Computed values

At the r²SCAN level, monoclinic GaRuO4 (P21/c, monoclinic) shows a percentage of the positive CTE contribution offset by negative-Grüneisen modes at 300 K (r2SCAN) of 3 % and a mean linear thermal expansion coefficient at 300 K within the full quasi-harmonic approximation (r2SCAN) of 5.4 ppm/°C.

According to r²SCAN+U, V8O15F (Pmm2) has an enthalpy of formation of -2.5 eV atom⁻¹.

At the HSE06 level, trigonal RuPt2P6 (P-31m, trigonal) shows a calculated band gap of 0.0 eV.

According to r²SCAN, tetragonal ZnBe4Se5 (118) (I-4m2, tetragonal) has a surface formation energy of 0.7 J/m^2.

At the r²SCANh, of the electrons alone, at long wavelengths level, trigonal BaNbO2N (P31, trigonal) shows a birefringence Δn of 0.013 and a real part of the refractive index of 2.403.

According to r²SCAN, tetragonal Ta2ReB2 (P4/mbm, tetragonal) has a magnetization M of 0.0 μ_B/atom.

According to r²SCAN, orthorhombic PaReCo (Imma, orthorhombic) has a magnetization M of 0.0 μ_B/atom.

According to r²SCAN, NaCd12In (Ima2) has an enthalpy of formation of 0.0 eV atom⁻¹.

According to PBEsol, cubic ScMgRhSn (310) (F-43m, cubic) has a surface formation energy of 1.1 J/m^2.

According to r²SCAN+U, BaSrCuO3 (Imm2) has an enthalpy of formation of -2.3 eV atom⁻¹.

At the r²SCAN level, rhombohedral AlCr(BO3)2 (10-14) (R-3, rhombohedral) shows a surface formation energy of 1.1 J/m^2.

According to QSGW with the vertex, orthorhombic In2AlN3 (Cmc21, orthorhombic) has a bandgap E_g (QSGW + vertex) of 2.65 eV and a smallest direct gap in vertex-corrected quasiparticle self-consistent GW of 2.65 eV.

At the r²SCAN+U level, FePtO2 (R-3m) shows an enthalpy of formation of -1.1 eV atom⁻¹.

According to r²SCAN+rVV10, rhombohedral SbPo2Te2 (12-35) (R-3m, rhombohedral) has a vacuum work function of 4.5 eV.

At the r²SCAN level, SnGe5Si4 (P21) shows a κ_lat along the a axis at 300 K from the phonon Boltzmann equation in r2SCAN of 37.74 W m⁻¹ K⁻¹, a BTE-calculated b-direction phonon thermal conductivity κ_ph at 300 K in r2SCAN of 36.56 W m⁻¹ K⁻¹, a r2SCAN BTE lattice thermal conductivity along c at 300 K of 34.73 W m⁻¹ K⁻¹, a Λ_50 at 300 K (phonon BTE, r2SCAN) of 655.4 nm, a κ_L (avg., isotopically pure, 300 K, r2SCAN-BTE) of 41.88 W m⁻¹ K⁻¹ and a four-phonon contribution to the total scattering rate of heat-carrying phonons at 300 K (BTE, r2SCAN) of 7.7 %.

According to HSE06, orthorhombic RbLaCu4O8 (Pban, orthorhombic) has a calculated smallest valence-to-conduction band separation at the same k-point of 2.58 eV, a volumetric mass density of 4.83 g/cc and an E_compound − E_competing phases of 113 meV/atom.

At the r²SCAN+rVV10 level, hexagonal Ti2AlB6 (P6/mmm, hexagonal) shows an enthalpy of formation of -0.7 eV atom⁻¹.

According to r²SCAN+rVV10, the (10-12) surface of W7MoSe16 (P-6m2) (remark: may be polar) has a surface formation energy of 1.2 J/m^2.

According to r²SCAN+rVV10, orthorhombic TlSn2Br5 (102) (Pna21, orthorhombic) has a surface formation energy of 0.3 J/m^2.

According to r²SCAN, orthorhombic SrNb2O4 (Pbcm, orthorhombic) has a volumetric mass density of 5.97 g/cc and a cohesive energy E_c of 6.61 eV atom⁻¹.

At the r²SCAN level, triclinic Tl2Ba2Mg11Sb2F34 (P-1, triclinic) shows a highest directional κ_L at 300 K (r2SCAN) of 1.32 W m⁻¹ K⁻¹.

At the r²SCAN+U+rVV10 level, monoclinic CuAlF5 (C2/c, monoclinic) shows a calculated band gap of 3.5 eV.

At the r²SCAN with independent particles and HSE06's gap, at 589 nm level, hexagonal FrH (P63/mmc, hexagonal) shows a refractive-index anisotropy Δn at 589 nm (when below the direct energy gap) of 0.019 and an index of refraction at λ = 589 nm (if hν is below the direct bandgap) of 1.73.

At the r²SCANh level, La6Ag3ZnIn3Se16 (R3c) shows a magnetization M of 0.0 μ_B/atom.